Computed values

compound  case  theory  remark  isotropic ⁶⁹Ga hyperfine coupling a [MHz]  axial ⁶⁹Ga hyperfine coupling b (A∥ = a + 2b) [MHz]
hexagonal GaN  N-site P next to Ga-site Fe (PN–FeGa), charge 0, spin 5/2, about C3v symmetry, nucleus: Ga with 4 N at 1.93 to 1.96 Å, 2.94 Å from the atom with the most spin, mean of 3 alike  PBEsol on HSE06 geometries  the isotropic part lacks core polarization  9.32  1.06